Calculated properties

| formula | space group | functional | cell volume per atom [Å³ per atom] |
|---|---|---|---|
| Al2HfSe5 | P21/m | r2SCAN+rVV10 | 24 |
| MoN6Zr3 | Cmc21 | DFT-r2SCAN | 12 |
| ScWCu2C | P1 | DFT-r2SCAN | 13 |
| Sr3PbSe4 | I4/mmm | r2SCAN+rVV10 | 30 |